DFT results

DFT (PBEsol) predicts that Zn3PCl3 (space group Pm) has a transverse speed of sound in a polycrystal of 2.037 km/s and an elastic Debye temperature of 235.6 K.
PET-OMat-S (machine-learned potential) gives Zr8CoNi3 (space group P422) a transverse speed of sound in a polycrystal of 1.696 km/s and an elastic Debye temperature of 216.7 K.
PET-OMat-S (machine-learned potential) predicts that Ba$_{2}$SrLa$_{3}$Ca$_{6}$ (space group I4mm, no. 107) has a transverse speed of sound in a polycrystal of 1.717 km/s and an elastic Debye temperature of 159.5 K.
DFT (PBEsol) gives Ba$_{5}$SrTe$_{2}$Se$_{4}$ (space group C2/m, no. 12) a transverse speed of sound in a polycrystal of 2.047 km/s and an elastic Debye temperature of 204.7 K.
DFT (PBEsol) predicts that CaZr$_{2}$SO$_{8}$ (space group Cmmm, no. 65) has a transverse speed of sound in a polycrystal of 4.422 km/s and an elastic Debye temperature of 654.3 K.
SevenNet-0 (machine-learned potential) gives GdY$_{3}$O$_{4}$F$_{4}$ (space group Cm, no. 8) a transverse speed of sound in a polycrystal of 3.169 km/s and an elastic Debye temperature of 440.4 K.
rVV10 gives NbTe$_{3}$Se$_{8}$ (space group C2/m, no. 12) a transverse speed of sound in a polycrystal of 1.749 km/s and an elastic Debye temperature of 192.5 K.
DFT (PBEsol) predicts that LaScC (space group Pmmn) has a transverse speed of sound in a polycrystal of 2.081 km/s and an elastic Debye temperature of 246.0 K.
DFT (PBEsol) gives Ga2Al3P5 (space group Imm2) a transverse speed of sound in a polycrystal of 3.975 km/s and an elastic Debye temperature of 482.1 K.
DFT (PBEsol) gives Fr$_{2}$Rb$_{4}$I$_{5}$Br (space group C2/m, no. 12) a transverse speed of sound in a polycrystal of 1.105 km/s and an elastic Debye temperature of 99.57 K.
DFT (PBEsol) gives SnHfSi$_{2}$O$_{8}$ (space group C2/m, no. 12) a transverse speed of sound in a polycrystal of 4.438 km/s and an elastic Debye temperature of 682.0 K.
PET-MAD-S 1.6+D3(BJ) (machine-learned potential) predicts that Li2YLuS4 (space group I-4m2) has a transverse speed of sound in a polycrystal of 3.129 km/s and an elastic Debye temperature of 381.8 K.